DFT results

| Formula | Symmetry | Case | Functional | Remark | Result |
|---|---|---|---|---|---|
| reaction CoCp(CO)* → Co(CO)* + (Cp)* on Si-terminated CoSi2(111) | - | - | RPBE//rev-vdW-DF2 | this method puts whole depositions too far uphill | reaction energy with each species adsorbed separately -0.45 eV |
| TiF4 adsorbed on Si/Ti-terminated Ti5Si3(0001) | - | - | detailed balance with unit sticking on r²SCAN+rVV10//rev-vdW-DF2 | the same calculation in rev-vdW-DF2 missed its lab check on binding energies; run without spin, with rev-vdW-DF2's change with spin added; the program warned about an electronic state | log10 k_des (s⁻¹) at 200 °C -11.8; log10 k_des (s⁻¹) at 300 °C -6.8; log10 k_des (s⁻¹) at 400 °C -3.4 |
| gas-phase ion-pair formation e⁻ + Ru(CO)3(PMe3) → Ru(CO)2(PMe3)⁻ + CO⁺ + e⁻ | - | - | ωB97M-V//ωB97X-D3(BJ) | not checked against measurements | 0 K thermochemical limit for the reaction 15.07 eV |
| gaseous TiCp2Cl | - | name: chlorobis(cyclopentadienyl)titanium | ωB97X-D3(BJ) | - | minimum center–ligand bond length r(Ti–C) 2.340 angstrom; longest Ti–C distance from the central atom to a ligand 2.363 angstrom; titanium–chlorine distance 2.319 angstrom; angle between the Ti–Cl bond and the Ti–Cp centroid vector 111 degrees; centroid–Ti–centroid angle of the Cp rings 138 degrees |
| C | Fd-3m, no. 227 | Sb on C's site at the intrinsic stacking fault on (111), charge state +1 | HSE06 on r²SCAN geometries (VASP) | not checked against measurements | ΔE_seg (site adjacent to the fault plane, nearest position, negative = segregation favored) -0.753 eV |
| yttrium-doped Hf0.5Zr0.5O2 in the polar Pca2_1 phase, Y on 12.5% of cation sites with compensating V_O on 3.12% of O sites | - | film orientation (001), biaxial strain -2%, alloy model: one Hf14Zr14Y4O62 SQS, domain state: single, tensor axes: 1 = long axis, 3 = P direction from the fluorite reference | r²SCAN+rVV10 | not checked against measurements | e33 piezoelectric coefficient -0.25 C/m²; e31 piezoelectric coefficient 0.55 C/m²; e32 piezoelectric coefficient -1.46 C/m²; e15 piezoelectric coefficient 0.40 C/m²; e24 piezoelectric coefficient 0.90 C/m² |
| RuCpEt(CO)2 adsorbed on amorphous SiO2 with 2.1 OSiMe3 and 2.1 OH per nm² | - | undissociated, 0.69 molecules/nm² | r²SCAN+rVV10 | not checked against measurements; one small patch, and a learned potential made the glass; the surface is metastable, as it has a lower form | adsorption energy, negative when adsorption is favourable -0.80 eV |
| VO + Cl⁻ channel of DEA to gaseous VOCl | - | - | CCSD(T)//ωB97X-D3(BJ) | not checked against measurements; some of this molecule's thresholds have a large triples correction | 0 K thermochemical limit for the reaction 0.93 eV |
| SiCl4/GaN(10-10) adsorption system with a bare substrate | - | undissociated, 1.01 molecules/nm² | RPBE-D3//r²SCAN+rVV10 | not checked against measurements; at best metastable, as a reacted form is lower in r2SCAN+rVV10 | adsorption energy, negative when adsorption is favourable -0.57 eV |
| the gas-phase dissociative electron attachment e⁻ + W(CO)5(CNMe) → W(CO)5⁻ + CNMe | - | CNMe: methyl isocyanide | r²SCAN-D4//ωB97X-D3(BJ) | not checked against measurements | 0 K thermochemical limit for the reaction -0.12 eV |
| free-standing HfO2 slab (parent phase: polar orthorhombic Pca21, orientation: (001), cation layers: 6) | - | c as the polar axis, 1×2 supercell of area 52 Å², positive and negative faces capped with 2 OH⁻ and 2 H⁺ respectively, 1 Hf replaced by Zr in the cation layer nearest the negative face | LDA on r²SCAN+rVV10 geometries | the same calculation in r2SCAN+rVV10 missed its lab check | segregation energy from the film's middle (negative if favorable) -0.113 eV per Zr |
| reaction WCl2(OH)(g) + e⁻ → WCl(OH)⁻(g) + Cl(g) | - | - | ωB97M-V//ωB97X-D3(BJ) | not checked against measurements | 0 K thermochemical limit for the reaction 2.99 eV |
| Zn_2/m-HfO2(-111) (clean surface) | - | no reaction with the surface | r²SCAN+rVV10 | this method missed its lab check | energy of the heaped or upright form less the flat-lying form 0.26 eV |
| restructured amorphous Si3N4 surface bearing NH2 and NH following uptake of 6.9 HCl per nm² | - | surface unit cell of 1.16 nm² | r²SCAN+rVV10 | a rebuilt layer, which a real surface needn't reach; one patch of a glass that a learned potential made | mean net atomic charge (Bader) before modification, surface Si that gains 1 added Cl neighbours 3.20 e; final-state mean Bader charge of surface silicon bonded to 1 added Cl 3.18 e; initial mean bond distance to back-bonded N neighbours, intact bonds, for surface Si that takes up 1 added Cl 1.720 angstrom; average length of the unbroken Si–N back bonds after surface modification, for surface Si atoms with 1 added Cl attached 1.713 angstrom |
| Zr(NMe2)4 adsorbed on bare Si0.5Ge0.5(100), with buckled dimers (p(2×2)) | - | coverage 0.82 per nm², intact | HSE06-D3//r²SCAN+rVV10 | the same calculation in r2SCAN+rVV10 missed its lab check; one random arrangement of the alloy | adsorption energy, negative when adsorption is favourable -4.31 eV |
| monoclinic polymorph of ZrO2 (space group P21/c) | - | pinned to the (111) surface mesh of the polar phase at +1% biaxial strain, own lowest-energy film orientation | r²SCAN+rVV10 | not checked against measurements | total energy relative to the ferroelectric orthorhombic (Pca2_1) film 20.3 meV per formula unit |